DFT results

DFT-r2SCAN gives Th2N2ClF (space group #160) a computed band-gap energy of 2.3 eV. DFT-HSE06 predicts that K2ThMo3O12 (potassium thorium molybdenum oxide) (space group #15) has a computed band-gap energy of 5.0 eV. In experiments on WO3 (phase not stated), the band gap is 2.8 eV (orthorhombic). DFT-r2SCAN gives tungsten(VI) oxide (space group #14) a computed band-gap energy of 2.2 eV. DFT-HSE06 gives LiRaBr3 (space group I4/mcm) a computed band-gap energy of 4.9 eV. GW (G0W0@r2SCAN) predicts that NaBaPtH5 (sodium barium platinum hydride) (space group #44) has a computed band-gap energy of 2.5 eV. DFT-r2SCAN gives LiAg3Te2 (space group Pc) a computed band-gap energy of 0.2 eV. evGW0 gives CaCd2Sb2 (calcium cadmium antimonide) (space group #164) a computed band-gap energy of 0.7 eV. DFT-HSE06 predicts that Ba2GeS4 (space group #62) has a computed band-gap energy of 3.4 eV. DD-RSH-CAM with spin-orbit coupling predicts that ordered Hg0.5Zn0.5Se2C2N2 (space group #82) has a computed band-gap energy of 4.6 eV. DFT-HSE06 gives SrMg5As4 (strontium magnesium arsenide) (space group #164) a computed band-gap energy of 1.7 eV. DD-r2SCANH with spin-orbit coupling predicts that LiBa2BO3F2 (space group #26) has a computed band-gap energy of 7.5 eV. DFT-HSE06 predicts that BeNa2SiO4 (space group #82) has a computed band-gap energy of 6.7 eV. DFT-HSE06 predicts that lead bromochloride (space group #156) has a computed band-gap energy of 3.5 eV. DFT-r2SCAN gives TlMo2S4 (thallium molybdenum sulfide) (space group #164) a computed band-gap energy of 0.0 eV. DFT-r2SCAN gives TcRuSi2 (technetium ruthenium silicide) (space group #225) a computed band-gap energy of 0.0 eV. DFT-r2SCAN predicts that the Pa-Os-Al compound Pa2Os3Al9 (space group #63) has a computed band-gap energy of 0.0 eV.